compound	symmetry	method	magnetic moment [μB/atom]
Li<sub>2</sub>ZnGe<sub>3</sub>	Pna2<sub>1</sub>, #33	r2SCAN meta-GGA	0.00
ScZrTiAl<sub>3</sub>	R-3m, #166	r2SCAN meta-GGA	0.24
lithium alanate	I4<sub>1</sub>/a, #88	PBE0	0.00
Na<sub>2</sub>SrHgSb<sub>2</sub>	P3m1, #156	DFT (PBEsol)	0.00
NaNi2As2	R-3	r2SCAN+rVV10	0.00
YFe2H	C2/m	r2SCAN meta-GGA	0.97
L10 PdZn	P4/mmm	r2SCAN meta-GGA	0.00
TiFeGe	P-62m, #189	r2SCAN meta-GGA	0.00
RhPdP<sub>3</sub>Se	Pc, #7	r2SCAN meta-GGA	0.00
Ni2PdBe2	I4/mmm	r2SCAN meta-GGA	0.00
LiInO2	I41/amd	DFT (PBE)	0.00
Na<sub>5</sub>AgSb<sub>2</sub>S<sub>6</sub>	Pm, #6	HSE06 hybrid DFT	0.00